the reaction (Cp)* → cyclo[CCHCHCHCH]* + H* on Ru(10-11) by RPBE//rev-vdW-DF2 -> ETS − EIS, with the adsorbed reactant as initial state 0.68 eV
CCHCHCCHC* → CCHCHC* + CHC* on Rh(111) precovered with 3.0 I atoms/nm², 1.01 nm² cell by rev-vdW-DF2 (remark: this method missed its lab check on clean surfaces' barriers) -> ETS − EIS, with the adsorbed reactant as initial state 1.55 eV, reverse activation barrier from the separately adsorbed products 1.46 eV, difference in gas-referenced transition-state energy between the covered and clean surfaces (covered − clean) 0.61 eV
elementary step star-C4(ads) → CCC(ads) + C(ads) on Mo(110), star-C4: three bare carbon atoms around a fourth by rev-vdW-DF2 (remark: this method missed its lab check) -> ETS − EIS, with the adsorbed reactant as initial state 0.29 eV
the reaction SiIOC(CH3)(CHC(CH3)(O))* → acac* + SiI* on Si-terminated NiSi2(111), acac: acetylacetonate by optB88-vdW//rev-vdW-DF2 (remark: the same calculation in rev-vdW-DF2 missed its lab check) -> ETS − EIS, with the adsorbed reactant as initial state 1.21 eV